one extra Mg atom in 7% F fluorosilicate glass (SiOF), in charge state +2, mean value across supercells by HSE06 on r2SCAN geometries (remark: not checked against measurements; the glass is a bond-switching model) -> barrier to migrate 10 Å from its lowest site 1.25 eV
HfO2 (Pca21), interstitial H next to interstitial O, charge +1, at a 3-fold site of O, C1 symmetry, local vibrational mode: the 3rd highest of 4, a bend or wag of H across its bond to O by PBEsol at r2SCAN's lattice (remark: the structure may be metastable in r2SCAN) -> harmonic wavenumber 919 cm-1
the gas-phase abstraction Ru(C2H5)Cp(CO)2 + H → Ru(CH3CH)Cp(CO)2 + H2 by transition-state theory with Eckart tunneling on ωB97M-V//ωB97X-D3(BJ) (remark: not checked against measurements) -> log10 of the reaction probability per collision (100 °C, high-pressure limit) -4.3, log10 of the reaction probability per collision (200 °C, high-pressure limit) -3.9, log10 of the reaction probability per collision (300 °C, high-pressure limit) -3.6, log10 of the reaction probability per collision (400 °C, high-pressure limit) -3.4
a-Si₃N₄ with 4.3 NH₂/nm² and 4.3 NH/nm², HfCl4 adsorbed on a full inhibitor layer of pivalic acid (bound by tBuCOOH + NH2* → C5H9O2* + NH3; 3.4 per nm²), less one molecule per cell,, 1.16 nm² of surface per supercell by transition-state theory on rev-vdW-DF2//r2SCAN+rVV10 (remark: not checked against measurements; one patch of a glass that a learned potential made; the slab has a lower form; with estimated vibrations) -> Arrhenius activation energy of molecular desorption (250 °C) 1.04 eV, log10 of the rate constant of molecular desorption in s⁻¹ (150 °C) 6.5, log10 of the rate constant of molecular desorption in s⁻¹ (250 °C) 8.8, log10 of the rate constant of molecular desorption in s⁻¹ (350 °C) 10.4
Si (silicon), C at an interstitial site neighboring a substitutional Pt dopant, charge -1, spin 1/2, about Cs symmetry, nucleus: Si with 1 C at 1.81 Å and 3 Si at 2.34 to 2.42 Å, 1.81 Å from the atom with the most spin by PBEsol on HSE06 geometries (remark: another electronic state than HSE06's) -> net spin on the atom (in its Voronoi cell) 0.006 electrons
gas-phase reaction WOCl2 → WOCl + Cl by a collision-limit estimate on ωB97M(2)//PBE0-D3(BJ) with Lindemann falloff (remark: not checked against measurements; a ground state's spin is unsure) -> log10 of an upper bound on the rate constant in s⁻¹ (300 °C, in 100 Pa of N2) -27.1
otherwise H-covered Si(001)-2×1, reaction SnH3* + H* → SnH2* + H2(g) (elimination from an adsorbed fragment; the group's H leaves with the other site's H) at the two atoms of one dimer (Ge-SnH3 and Ge-H), 2.36 nm² cell by r2SCAN+rVV10 (remark: the path's product lies well above the lowest) -> zero-point correction to the reaction energy (to the separated products) -0.14 eV
Pd5Ga3 (Pbam), r2SCAN structure, axes c < a < b by r2SCAN with spin–orbit coupling -> ballistic conductance per area (across the (001) plane) 0.461 ×10¹⁵ S/m², ballistic conductance per area (across the (100) plane) 0.400 ×10¹⁵ S/m², ballistic conductance per area (across the (010) plane) 0.379 ×10¹⁵ S/m², ballistic conductance per area (across the (110) plane) 0.391 ×10¹⁵ S/m², ballistic conductance per area (across the (101) plane) 0.447 ×10¹⁵ S/m², ballistic conductance per area (across the (011) plane) 0.460 ×10¹⁵ S/m²
hcp Re bicrystal boundary of symmetric tilt type, GB plane (202̄1), tilt axis [12̄10] by LAK + Landauer transport (remark: the same calculation in r2SCAN missed its lab check) -> specific resistance 1.01 fΩ m², mean electron reflection probability 51.7 %, Landauer conductance per area 0.5112 ×10¹⁵ S/m²
diffusion of the pair of substitutional Al and a vacancy on Ti sites in bulk rock-salt TiN by RPBE (remark: not checked against measurements) -> migration barrier 3.48 eV
Rh(111) (clean surface), ordered monolayer of the thiol C12H26S (R-SH → RS* + ½ H2, R = dodecyl), molecules packed at 5.36 per nm², 1 to a cell by rev-vdW-DF2 (remark: this kind of calculation missed its lab check) -> monolayer thickness (from the uncoated surface's top atom to the molecules', not counting H) 17.3 Å
non-crystalline SiO₂ with 4.1 surface OH groups per square nanometer, reaction O-[C3H9Si]* + ZnEt2 → O-ZnEt* + [C3H9Si]Et (ZnEt2 = diethylzinc) at a full inhibitor layer of (dimethylamino)trimethylsilane (bound by SiMe3(NMe2) + H* → SiC3H9* + C2H7N; 2.8 per nm²), less one molecule per cell,, 1.45 nm² of surface per supercell by r2SCAN+rVV10 (remark: one patch of a glass that a learned potential made; the slab has a lower form) -> Bader charge of the reacting O atom at the transition state -1.62 e, Bader charge of the reacting Si atom at the transition state 2.89 e, Bader charge of the reacting Zn atom at the transition state 1.01 e, Bader charge of the reacting C atom at the transition state -0.53 e
S–Mo pair (neutral atoms, isolated), best candidate found for the electronic ground state by scalar-relativistic r2SCAN -> energy of the next electron configuration found above the lowest (0.35 Å apart) 0.40 eV, energy of the next electron configuration found above the lowest (0.4 Å apart) 0.23 eV, energy of the next electron configuration found above the lowest (0.45 Å apart) 0.35 eV, energy of the next electron configuration found above the lowest (0.5 Å apart) 0.18 eV, energy of the next electron configuration found above the lowest (0.6 Å apart) 0.17 eV, energy of the next electron configuration found above the lowest (0.7 Å apart) 0.97 eV
acid hydrolysis of the Si–O bond in the SiO₂ cluster model SiF₃-OSi(OH)₂F by aqueous H₃O⁺, explicit solvation by 3 further H2O, 1 mol dm⁻³ etchant, by an associative mechanism by PBE0-D3(BJ)/SMD//B3LYP-D4 (remark: this method missed its lab check; the change with temperature is unreliable; probably too high, as the hydronium must stay beside the bond) -> log10 of the Eyring rate per bond in s⁻¹ (80 °C, 1 mol/L of etchant) 1.0, log10 of the Eyring rate per bond in s⁻¹ (160 °C, 1 mol/L of etchant) 1.1
Hf(NMe2)4 adsorbed on bare Al(111), coverage 0.91 per nm², intact by vdW-DF2 (remark: may include a relaxation of the slab itself) -> shortest bond from adsorbate N to surface Al 2.00 Å
Ga-Zn-O in the amorphous phase (Ga:Zn at. ratio 2:1), Ga atom (neighbours O at 1.82, 1.88 and 1.94 Å; H at 1.58 Å; nearest metal Zn at 2.88 Å; 1.58 Å from the defect) at interstitial H (charge -1; as H on metal; nearest metals Ga at 1.6 Å, Ga at 1.9 Å, Ga at 2.6 Å, Zn at 2.7 Å and Zn at 3.2 Å) by HSE06 ΔSCF on r2SCAN geometries (remark: not checked against measurements; a learned potential made the glass; usually not the lowest form at this charge; without the cell's charged background, about 0.2 eV higher per unit of positive charge) -> core-level Ga 2p binding-energy shift (relative to its element's mean in the defect-free film) 0.19 eV
CH₃CCH adsorbed on tetragonal MoSi₂(110) with mixed Mo/Si termination by detailed balance with unit sticking on rev-vdW-DF2 (remark: this method missed its lab check on binding energies) -> log10 of the desorption rate constant in s⁻¹ (200 °C) -12.8, log10 of the desorption rate constant in s⁻¹ (300 °C) -7.5, log10 of the desorption rate constant in s⁻¹ (400 °C) -3.7
aqueous conversion of [MoO2(C6H5O3)(OH)(H2O)] (distorted octahedral, singlet, ligand bound by 1 carbonyl O and 1 phenolic O) to [MoO2(C6H5O3)(OH)] (trigonal bipyramidal, singlet, ligand bound by 1 carbonyl O and 1 phenolic O), balanced by liquid water; ligand, in any protonation state: maltolate by PBE0-D3(BJ)/SMD//B3LYP-D4 with no outer waters (remark: not checked against measurements) -> standard Gibbs energy change at 25 °C -1.3 kJ/mol
amorphous In-Ga-Zn oxide (In:Ga:Zn = 2:1:3), In atom (bonded to 5 O; to 6 O without the defect; 2.19 Å from the defect) at an O vacancy (charge +2; the missing O was bonded to 2 In and 1 Zn; nearest metals Zn at 2.1 Å, In at 2.2 Å, In at 2.3 Å, In at 3.3 Å and Zn at 3.5 Å) by HSE06 on r2SCAN geometries (remark: such values missed their lab check, which had only other elements; a learned potential made the glass; the sign means little, as η is near 1) -> quadrupole coupling C_Q of ¹¹⁵In -209 MHz
amorphous InGaZnO₄, O atom (bonded to 1 Ga and 2 Zn; 3.76 Å from the defect) at an O vacancy (charge 0; the missing O was bonded to 3 In and 1 Ga; nearest metals In at 1.8 Å, In at 2.0 Å, In at 2.2 Å, Ga at 2.4 Å and Ga at 3.3 Å) by DFT (r2SCAN) (remark: not checked against measurements; a learned potential made the glass; with the core hole its sign may differ) -> initial-state O 1s binding-energy shift (relative to its element's mean in the defect-free film) -0.77 eV, initial-state O 1s binding-energy shift (relative to the same atom without the defect) -0.03 eV
cristobalite-like germanium diselenide (I4̄2d), F at an interstitial site, each chemical potential set to the energy per atom of the pure element by rev-vdW-DF2 with HSE06 band edges (remark: a lower state may be missing; not checked against measurements) -> formation energy with Fermi level in mid gap -1.68 eV, most stable charge with Fermi level in mid gap -1 e
ZnO (zinc(II) oxide), substitutional Ru on the Zn site, charge +2, atom: Zn with 3 O at 1.90 to 1.91 Å, 5.3 Å from the defect by r2SCAN ΔSCF (remark: such values missed their lab check, which had only other elements) -> core-level Zn 2p binding-energy shift (relative to the perfect crystal) 1.41 eV, initial-state part of the Zn 2p shift (relative to the perfect crystal) 1.56 eV, final-state (screening) part of the Zn 2p shift (relative to the perfect crystal) -0.15 eV
freestanding rutile-type SnO₂ (P42/mnm) nanosheet with (110) faces and a thickness of 3 cation layers, clean slab by r2SCAN+rVV10 (remark: the same calculation in HSE06 missed its lab check; the k-mesh can miss a band edge) -> ionisation energy (from the bulk band edge, mean of both faces) 8.19 eV
V_O near an interface of Hf₀.₅Zr₀.₅O₂/SiO₂/Si(001), 0.1 Å into the amorphous SiO2 from interface 2, the first interface of SiO2 with Hf0.5Zr0.5O2, total charge 0, reaction: the O vacancy + H2 → 2 H on its cations by HISS (remark: one path at one site in one model; not checked against measurements) -> forward barrier 0.51 eV, reverse barrier 2.82 eV, reaction energy (final less initial state) -2.31 eV